Computed values

Formula  System  Theory  Remark  Result
gaseous SiHBr3  name: tribromosilane  binary-encounter-Bethe (BEB) theory on G0W0 levels//ωB97X-D3(BJ)  this method missed its lab check  maximum total electron ionization cross section σ_max 15.9 Å²
gaseous Cr(CO)4(NMe3)  name: tetracarbonyl(trimethylamine)chromium  binary-encounter-Bethe (BEB) theory on G0W0 levels//ωB97X-D3(BJ)  not checked against measurements  maximum total electron ionization cross section σ_max 28.3 Å²; E(σ_max) for electron-impact ionization 86 eV
gaseous Zr(NCO)4  name: tetrakis(isocyanato)zirconium  binary-encounter-Bethe (BEB) theory on G0W0 levels//ωB97X-D3(BJ)  not checked against measurements  maximum total electron ionization cross section σ_max 21.9 Å²; E(σ_max) for electron-impact ionization 91 eV
gaseous WH3  name: tungsten trihydride  binary-encounter-Bethe (BEB) theory on G0W0 levels//ωB97X-D3(BJ)  not checked against measurements  maximum total electron ionization cross section σ_max 7.99 Å²; E(σ_max) for electron-impact ionization 60 eV
gaseous SbCl2(NEt2)  name: dichloro(diethylamido)antimony  binary-encounter-Bethe (BEB) theory on G0W0 levels//ωB97X-D3(BJ)  this method missed its lab check  maximum total electron ionization cross section σ_max 25.5 Å²
gaseous GaH2(OEt)  name: ethoxodihydridogallium  binary-encounter-Bethe (BEB) theory on G0W0 levels//ωB97X-D3(BJ)  this method missed its lab check  maximum total electron ionization cross section σ_max 11.5 Å²
gaseous ClNO2  name: nitryl chloride  binary-encounter-Bethe (BEB) theory on Hartree-Fock orbitals with an ωB97M-V threshold  this method missed its lab check  maximum total electron ionization cross section σ_max 6.60 Å²
gaseous Ru(OH)3  name: trihydroxoruthenium  binary-encounter-Bethe (BEB) theory on G0W0 levels//ωB97X-D3(BJ)  not checked against measurements  maximum total electron ionization cross section σ_max 12.5 Å²; E(σ_max) for electron-impact ionization 86 eV
gaseous TiClBr  name: bromochlorotitanium  binary-encounter-Bethe (BEB) theory on G0W0 levels//ωB97X-D3(BJ)  not checked against measurements  maximum total electron ionization cross section σ_max 11.8 Å²; E(σ_max) for electron-impact ionization 64 eV
gaseous AsMe2(NHMe)  name: dimethyl(methylamino)arsine  binary-encounter-Bethe (BEB) theory on Hartree-Fock orbitals with an ωB97M-V threshold  this method missed its lab check  maximum total electron ionization cross section σ_max 15.2 Å²
gaseous Sn(OtBu)2  name: bis(tert-butoxo)tin  binary-encounter-Bethe (BEB) theory on Hartree-Fock orbitals with an ωB97M-V threshold  this method missed its lab check  maximum total electron ionization cross section σ_max 27.5 Å²
gaseous GeMe(NMe2)  name: (dimethylamido)(methyl)germanium  binary-encounter-Bethe (BEB) theory on G0W0 levels//ωB97X-D3(BJ)  this method missed its lab check  maximum total electron ionization cross section σ_max 15.9 Å²